First-principles data

compound  symmetry  case  method  remark  result
two-atom system of uncharged S and Y in free space  -  for the lowest-energy unrestricted determinant found  scalar-relativistic r2SCAN  -  ⟨S^2⟩ at 0.2 Å separation 0.75; ⟨S^2⟩ at 0.25 Å separation 0.75; ⟨S^2⟩ at 0.3 Å separation 0.75; ⟨S^2⟩ at 0.35 Å separation 0.75; ⟨S^2⟩ at 0.4 Å separation 0.75; ⟨S^2⟩ at 0.45 Å separation 0.75
gas-phase reaction e + SnF₄(PH₃) → PH₃⁺ + SnF₄ + 2e  -  -  ωB97M-V//ωB97X-D3(BJ)  not checked against measurements  thermochemical threshold Eth(0 K) 10.38 eV
rutile-phase TiO₂ containing 2 Al in place of Ti and 1 vacant O site per 16 formula units  -  most stable candidate in the search, -1% biaxially strained (101) layer with P1 symmetry, rutile prototype axes  PBEsol on r2SCAN+rVV10 geometries  not checked against measurements; the rutile cell can't hold a distortion that may lower it; for one orientation of the dopants  site-averaged aa component of the O Born effective charge tensor -2.77 e; mean Born charge of oxygen in the b direction -2.75 e; mean Z*cc(O) -3.43 e
Cl-atom loss on electron ionization of gaseous LaCl₂(NCO) (products: LaCl(NCO)⁺ + Cl + 2 e⁻)  -  -  r2SCAN-D4//ωB97X-D3(BJ)  not checked against measurements  thermochemical threshold Eth(0 K) 11.06 eV
surface reaction Ta(NH)Cl₃* → TaCl₃* + NH* on the N termination of ε-phase TaN(10-11)  -  -  RPBE//rev-vdW-DF2  the saddle has no imaginary mode on a rigid slab; the barrier may be too low, as DFT didn't follow the whole path  intrinsic activation energy of the surface step, from the adsorbed reactant 0.83 eV
gaseous RuH4  -  name: ruthenium tetrahydride  ωB97M-V//ωB97X-D3(BJ)  -  Ru 4d AO contribution to the excess-electron MO (optimized anion) 65 %; H 1s AO contribution to the excess-electron MO (optimized anion) 26 %; Ru 5s AO contribution to the excess-electron MO (optimized anion) 4 %; fraction of the relaxed anion's excess-electron orbital outside the occupied free-atom shells 5 %; rms radius of the added electron's orbital at the anion equilibrium geometry 1.6 Å
Al on Ti's site in a stack of monoclinic HfO₂(010) between TiN(001) electrodes  -  interface 1, first electrode layer from the oxide, 5 nitrogen and 1 oxygen neighbours, N = 9.4×10¹³ cm⁻²  r²SCAN  one site in one model; only its sign was checked against measurements  shift in electron barrier height (positive if the EWF increases) -0.01 eV
adsorbed AlH(N(CH₃)₂)2 on RhAl(110) (Al/Rh termination)  -  -  detailed balance with unit sticking on optB88-vdW//rev-vdW-DF2  the same calculation in rev-vdW-DF2 missed its lab check on binding energies  log10 of the desorption rate constant in s⁻¹ at 200 °C -15.3; log10 of the desorption rate constant in s⁻¹ at 300 °C -9.3; log10 of the desorption rate constant in s⁻¹ at 400 °C -5.1
NH₂ on Mo(110) with 2.7 preadsorbed CH₂CHCH₂ per nm²  -  surface cell area 1.12 nm²  rev-vdW-DF2  -  q_Bader(ads) -0.54 e; adsorption-induced work function shift Δφ -0.19 eV; top harmonic vibrational frequency of the adsorbed species 3398 1/cm
gas-phase dissociative ionization e⁻ + SiH3(NHtBu) → SiH3⁺ + NHtBu + 2 e⁻  -  -  CCSD(T)//ωB97X-D3(BJ)  not checked against measurements  thermochemical threshold Eth(0 K) 12.21 eV
dissociation of adsorbed cyclo[CH(SiI₂)CHCHCHCH] into adsorbed Cp and SiI₂ on the Si-terminated (112) surface of tetragonal MoSi₂  -  -  rev-vdW-DF2  -  Si-C bond length in the transition state (breaking bond) 2.46 Å; absolute value of the transition-state imaginary frequency, frozen slab 189 1/cm; Bader charge on the adsorbate in the transition state (net) -1.67 e; ZPVE correction to the forward barrier height -0.06 eV
diamond cubic Si  Fd-3m  interstitial Si, charge +1, spin 1/2, about C3v symmetry, nucleus: Si with 4 Si at 2.35 to 2.38 Å, 3.06 Å from the atom with the most spin, mean of 3 alike  PBEsol on HSE06 geometries  this charge is never the stable one  Voronoi atomic spin population ρ 0.021 electrons
amorphous SiO2 with 4.1 OH per nm²  -  reaction OH* + Hacac → acac* + H2O (Hacac = acetylacetone (enol)), 1.45 nm² cell, gas at 10 Pa  transition-state theory on ωB97M-V//r2SCAN+rVV10  not checked against measurements; one patch of a glass that a learned potential made; the slab has a lower form  EA (Arrhenius) for volatile product desorption at 250 °C 0.37 eV; log10 of the first-order rate constant for desorption of the gaseous product in s⁻¹ at 250 °C 12.5
the gas-phase dissociation GaMe(PH3)⁺ → Ga(PH3) + CH3⁺  -  -  ωB97M-V//ωB97X-D3(BJ)  not checked against measurements  ΔE of dissociation at 0 K 5.35 eV
cleavage of the PBr–O bond in gas-phase POBr  -  -  CCSD(T)//ωB97X-D3(BJ)  not checked against measurements  bond strength (BDE, 0 K) 6.40 eV
Si₂₇C₁₈O₄₅H₅₄ model of porous organosilicate glass (SiCOH) with two methyls for every three silicon atoms  -  reaction Si-CH3 + H2O → Si-OH + CH4 of one molecule with one Si-CH3 bond, one site picked for a low-lying product, d(Si–C) = 1.84 Å, attacked Si bound to 3 O + 1 C, leaving C to 3 H + 1 Si, ∠Si–C–X = 110°, 111°, 111°  PBE0-D3(BJ) on r2SCAN+rVV10 geometries  not checked against measurements; the glass is a bond-switching model  E(pre-reaction complex) − E(empty glass) − E(free molecule) -0.14 eV
short-circuited SrNbO₃(001)/wurtzite AlN(0001)/SrNbO₃(001) capacitor with NbO₂-terminated electrodes  -  8 cation planes thick, cubic perovskite SrNbO3 strained to fit the film, abrupt single-domain model, at the interface that the polarization points away from  r2SCAN+rVV10  not checked against measurements; the electrode is strained by up to 5.7%; an electrode reconstructed  number of contacts per unit area between film N and electrode Nb atoms 9.3 per nm²; shortest N(film)–Nb(electrode) distance 2.03 Å; average N–Nb contact length (N in the film, Nb in the electrode) 2.19 Å; number of contacts per unit area between film Al and electrode Nb atoms 16.0 per nm²; shortest Al(film)–Nb(electrode) distance 2.75 Å; average Al–Nb contact length (Al in the film, Nb in the electrode) 3.13 Å
clean Ag(111)  -  ordered monolayer of the thiol C4H10S (R-SH → RS* + ½ H2, R = butyl), packing density 4.63 molecules/nm², 1 per supercell  rev-vdW-DF2  not checked against measurements  work function Φ of the uncoated substrate 4.77 eV
GaN (gallium nitride)  -  F-on-N substitution adjacent to a Mg-on-Ga substitution (F_N–Mg_Ga), charge state +1  r²SCAN  such values missed their lab check, which had only other elements  initial-state EB(defective) − EB(pristine) for Ga 2p, averaged over 2 atoms 2.7 Å from the defect center 1.25 eV; defect-induced change in the 2p binding energy of one gallium atom 2.8 Å from the center of the defect (initial-state model, relative to the perfect crystal) 1.25 eV; initial-state EB(defective) − EB(pristine) for Ga 2p, averaged over 2 atoms 3.8 Å from the defect center 0.09 eV; initial-state EB(defective) − EB(pristine) for Ga 2p, averaged over 2 atoms 4.0 Å from the defect center 0.08 eV
Nb (niobium)  Im-3m  freestanding (110) thin film (t = 0.47 nm), thickness of 2 atomic planes  RPBE on rescaled r2SCAN geometries  not checked against measurements  energy ΔE above the bulk crystalline phase (T = 0 K) 0.957 eV/atom; effective surface energy γ_eff at 0 K (excess energy per nominal area) 1.94 J/m2
Sc₄Ir₇Ge₆  Im-3m  r2SCAN-relaxed structure  HSE06  -  Sharvin conductance per unit area through the (001) plane 0.274 ×10¹⁵ S/m²; Sharvin conductance per unit area through the (110) plane 0.292 ×10¹⁵ S/m²; Sharvin conductance per unit area through the (111) plane 0.296 ×10¹⁵ S/m²
amorphous multicomponent oxide with In, Ga and Zn cations in a mole ratio of 3:1:1  -  O atom (bonded to 3 In; 2.47 Å from the defect) at an O vacancy holding two H (charge +2; as one H on metal and a hydroxyl; the missing O was bonded to 3 In; nearest metals In at 1.8 Å, In at 2.5 Å, In at 2.7 Å, Zn at 3.3 Å and In at 3.5 Å)  r²SCAN  not checked against measurements; a learned potential made the glass; without the cell's charged background, about 0.2 eV higher per unit of positive charge; with the core hole its sign may differ  initial-state contribution to the O 1s binding energy shift from the average over O atoms in the defect-free film -0.39 eV; initial-state O 1s core-level binding energy shift relative to the same atom in the defect-free structure -0.12 eV
a free-standing (111) film of 5 cation layers cut from polar orthorhombic (Pca21) HfO2  -  polar axis c, with 1 × (Cl⁻ added on the positive face and H⁺ added on the negative face) per 45 Å² cell  r2SCAN on r2SCAN+rVV10 geometries  not checked against measurements  surface formation energy (mean of both faces, relative to the crystal and free HCl at 0 K) 1.0 J/m2; relative energy (references: bulk monoclinic P21/c and free HCl, 0 K) 345.7 meV per cation; total energy of the corresponding bulk phase relative to the bulk m-phase (P21/c) 61.7 meV per cation; ΔE_rxn per pair of charges added to the faces (clean-slab reference, HCl consumed, exothermic if negative) -2.740 eV
the aqueous cleavage of the Ge-Ge bond of GeH(GeH3)2-GeH3 (a cluster model of germanium) by HF  -  3 further explicit waters, etchant at 1 mol/L, direct path with no adduct  LC-ωPBE-D3(BJ)/SMD//B3LYP-D4  this method missed its lab check; ωB97M-V's barriers for Ge and SiGe are far above those from measured etch rates  Gibbs energy of activation at 25 °C taken as the largest increase from the reactants or any preceding minimum 177.0 kJ mol⁻¹; log10 k (Eyring, per bond, k in s⁻¹, 25 °C, 1 M etchant) -18.2